Compound & Space group & Case & Functional & Remark & Result \\
\hline
NbMoCN & P3m1, No. 156 & neutral carbon vacancy, 36-atom cell, from the pure elements & revTPSS & doubtful: it includes the strain energy of another functional's geometry & defect formation energy 0.9 eV \\
CoNiB & Fmmm & (110) surface, 5.3 Å film & PBEsol & - & density of states within about 0.2 eV of the Fermi level 1.045 states/eV per atom; spin polarisation near the Fermi level -42.51 %; largest spin moment on one atom 1.042 μB \\
NiCu & - & (100) film, about 8 Å thick ({111} on the underlying cubic axes), with Fe for the outermost Cu & PBEsol & - & spin polarisation near the Fermi level -67.14 % \\
Hf$_{2}$ZrVTiN$_{5}$ & Imm2, No. 44 & - & LAK & - & calculated band gap 0.0 eV \\